Calculated properties

Within r²SCAN+rVV10, a shorted FeCAP made of (001)-oriented Pca21 Hf₀.₅Zr₀.₅O₂ and Mo(110) electrodes (8 cation planes thick, ordered alloy, bcc Mo strained to fit the film, abrupt single-domain model, polarization counted from cubic fluorite, polarized from bottom to top, with one added H atom in the bottom electrode, one per 79 Å², neutral cell) (remark: not checked against measurements) is found to have a post-relaxation distance from the extra H to its nearest Mo of 1.89 Å.